Calculated properties

CaMg3In4 (P4/mmm) / r²SCAN / plasma energy ħω_p: 6.85 eV / rms Fermi velocity ⟨v_F²⟩^(1/2): 11.1 ×10⁵ m/s / ρλ: 12.2 ×10⁻¹⁶ Ω m² / min. plasma freq.: 6.65 eV / largest principal value of ωp: 6.95 eV / resistivity × MFP along the best axis: 12.2 ×10⁻¹⁶ Ω m²
LaY₂Pd₂ (P4/mbm) / r²SCAN / CIELAB lightness L*: 81 / colour parameter a*: 0.00 / CIELAB b*: 8 / CIELAB chroma: 8
Mg6In2N (Fm-3m) / r²SCAN / modulus of rigidity: 23.4 GPa / modulus of elasticity in tension: 61.5 GPa / Poisson's ratio σ: 0.31 / crystal density: 3.75 g/cm^3 / bulk modulus: 55.3 GPa / universal anisotropy factor AU: 2.7
NbO₂ (niobium dioxide) (I4₁/amd) / r²SCAN / plasma energy ħω_p: 5.04 eV / rms Fermi velocity ⟨v_F²⟩^(1/2): 6.94 ×10⁵ m/s / ρλ: 13.6 ×10⁻¹⁶ Ω m² / min. plasma freq.: 2.05 eV / largest principal value of ωp: 6.00 eV / resistivity × MFP along the best axis: 9.63 ×10⁻¹⁶ Ω m²